At the HSE06 level, Al on Ge's site next to Si on Ge's site in rutile GeO2 (space group P42/mnm) (charge 0, spin 1/2, about Cs symmetry, nucleus: Ge with 6 O at 1.83 to 2.02 Å, 2.02 Å from the atom with the most spin) (remark: the isotropic part lacks core polarization) shows a ⁷³Ge principal hyperfine coupling constant of smallest magnitude of 5.57 MHz, an intermediate-magnitude principal value of the ⁷³Ge hyperfine tensor of 5.86 MHz and a germanium-73 hyperfine interaction along the principal axis of strongest coupling of 6.53 MHz. According to r2SCAN, an O atom (bonded to 1 In and 2 Ga; 3.85 Å from the defect) at an O vacancy holding one H (charge -1; as H on metal; the missing O was bonded to 4 In; nearest metals In at 2.1 Å, In at 2.2 Å, In at 2.3 Å, In at 2.4 Å and Ga at 2.7 Å) in amorphous In-Ga oxide (In:Ga = 2:1) (remark: such values missed their lab check; a learned potential made the glass; it may ionize in a larger cell; metals trap two of the electrons, and in HSE06 such forms are almost never as stable as charge +1) has an electric quadrupole coupling constant C_Q of the O-17 nucleus of 4.63 MHz and an asymmetry parameter of the nuclear quadrupole interaction of 0.15. According to TASK on r2SCAN geometries, F_O-doped Zn2SnO4 (P4122) at 3.12% site fraction, 1.5×10²¹ F/cm³ (periodic dopant array (neutral), site among 3 Zn and 1 Sn, lattice not relaxed for doping (undoped r2SCAN), site symmetry 1, without SOC) (remark: the same calculation in HSE06 missed its lab check; another form is close in energy, and other methods may prefer it) has a Fermi level position with respect to the valence band edge (E_F − E_v) of 4.059 eV, a blue shift of the absorption edge of 1.165 eV, an electron conductivity effective mass of 0.492 m_0 and an unscreened Drude plasma energy of 2.08 eV. According to r2SCAN on HSE06 geometries, Fe on Ge's site in diamond-cubic Ge (space group Fd-3m) (at the measured lattice, charge -2, spin 2, about D2d symmetry, nucleus: Ge with 4 Ge at 2.43 to 2.45 Å, 6.17 Å from the atom with the most spin, mean of 4 alike) has a local spin population from Voronoi analysis of 0.009 electrons. According to HSE06 ΔSCF on r2SCAN+rVV10 geometries, a C atom (bonded to O and Co; one of 6 alike) of gaseous dicobalt octacarbonyl (Co2(CO)8) (gas phase, single molecule) has a C 1s binding energy (referenced to the vacuum level, calibrated to one measured line) of 294.22 eV and a C 1s binding energy shift relative to C bonded to 4 H in gas-phase CH4 of 3.38 eV. At the r2SCAN level, an In atom (with a share of the trapped electrons; neighbours O at 2.11, 2.13, 2.26, 2.42 and 2.47 Å; nearest metal In at 2.79 Å; 2.28 Å from the defect) at an O vacancy holding one H (charge -1; as H on metal; the missing O was bonded to 3 In and 1 Zn; nearest metals In at 1.8 Å, In at 2.1 Å, Zn at 2.2 Å, In at 2.3 Å and Ga at 3.2 Å) in amorphous oxide with a metal composition of In:Ga:Zn = 2:1:1 (remark: such values missed their lab check, which had only other elements; a learned potential made the glass; it may ionize in a larger cell; metals trap two of the electrons, and in HSE06 such forms are almost never as stable as charge +1) shows a ¹¹⁵In nuclear quadrupole coupling constant (C_Q) of -333 MHz and an asymmetry parameter of the nuclear quadrupole interaction of 0.83. At the r2SCAN ΔSCF level, an O atom (bonded to 1 C at 1.30 Å, 1 Ti at 2.08 Å and 1 Zr at 2.18 Å; bonded to the added C; 1.7 Å into the monoclinic ZrO2(010) from the electrode's outer plane) at interstitial C (1.3 Å outside the electrode's outer plane) in a stack of TiN(001)/monoclinic ZrO2(010)/TiN(001) capacitor with excess oxygen (5.5 atoms/nm²) (remark: atoms' shifts narrowly missed their lab check; one small model of the interface; the shift's zero is unsure by a few tenths of an eV) shows an O 1s CLS vs. the average BE 3–5.5 Å from the metal in defect-free m-ZrO2(010) of 2.07 eV. According to rev-vdW-DF2, Al(N(CH3)2)3 adsorbed on Al-terminated RuAl(100) precovered with 1.9 dmbd per nm² (1.61 nm² cell, dmbd: 2,3-dimethylbutadiene) (remark: this method missed its lab check on clean surfaces; it binds differently on the clean surface) has an adsorption energy difference from the bare surface (positive if weaker) of 2.25 eV.